r2SCAN predicts that Er$_{2}$Y$_{5}$Pd$_{2}$Te$_{2}$ (Imm2) has a vibrational free energy at 50 K of 19 meV/atom, a vibrational free energy at 100 K of 12 meV/atom, a vibrational free energy at 200 K of -16 meV/atom, a vibrational free energy at 298 K of -56 meV/atom, a vibrational free energy at 600 K of -223 meV/atom and a vibrational free energy at 1000 K of -504 meV/atom.
r2SCAN+rVV10 gives Ge2SeS (P21/m) a vibrational free energy at 50 K of 28 meV/atom, a vibrational free energy at 100 K of 24 meV/atom, a vibrational free energy at 200 K of 2 meV/atom, a vibrational free energy at 298 K of -31 meV/atom, a vibrational free energy at 600 K of -173 meV/atom and a vibrational free energy at 1000 K of -422 meV/atom.
r2SCAN gives Ca$_{3}$Sn$_{2}$O$_{7}$ (Cmc2$_{1}$) a vibrational free energy at 50 K of 61 meV/atom, a vibrational free energy at 100 K of 60 meV/atom, a vibrational free energy at 200 K of 51 meV/atom, a vibrational free energy at 298 K of 35 meV/atom, a vibrational free energy at 600 K of -54 meV/atom and a vibrational free energy at 1000 K of -227 meV/atom.
r2SCAN gives Ba(NO3)Cl (Pnma) a vibrational free energy at 50 K of 79 meV/atom, a vibrational free energy at 100 K of 75 meV/atom, a vibrational free energy at 200 K of 59 meV/atom, a vibrational free energy at 298 K of 35 meV/atom, a vibrational free energy at 600 K of -73 meV/atom and a vibrational free energy at 1000 K of -269 meV/atom.
r2SCAN predicts that TiMnCoSn (F$\bar{4}$3m) has a vibrational free energy at 50 K of 29 meV/atom, a vibrational free energy at 100 K of 24 meV/atom, a vibrational free energy at 200 K of 4 meV/atom, a vibrational free energy at 298 K of -27 meV/atom, a vibrational free energy at 600 K of -166 meV/atom and a vibrational free energy at 1000 K of -410 meV/atom.
r2SCAN+U gives CoSnO$_{3}$ (cobalt metastannate) (R$\bar{3}$) a vibrational free energy at 50 K of 65 meV/atom, a vibrational free energy at 100 K of 64 meV/atom, a vibrational free energy at 200 K of 56 meV/atom, a vibrational free energy at 298 K of 40 meV/atom, a vibrational free energy at 600 K of -45 meV/atom and a vibrational free energy at 1000 K of -213 meV/atom.
r2SCAN+U gives Mn$_{2}$FeF$_{6}$ (P4$_{2}$/mnm) a vibrational free energy at 50 K of 45 meV/atom, a vibrational free energy at 100 K of 43 meV/atom, a vibrational free energy at 200 K of 30 meV/atom, a vibrational free energy at 298 K of 8 meV/atom, a vibrational free energy at 600 K of -101 meV/atom and a vibrational free energy at 1000 K of -303 meV/atom.
r2SCAN predicts that Ti$_{6}$C$_{3}$N$_{2}$ (C2/m) has a vibrational free energy at 50 K of 79 meV/atom, a vibrational free energy at 100 K of 79 meV/atom, a vibrational free energy at 200 K of 74 meV/atom, a vibrational free energy at 298 K of 64 meV/atom, a vibrational free energy at 600 K of -3 meV/atom and a vibrational free energy at 1000 K of -145 meV/atom.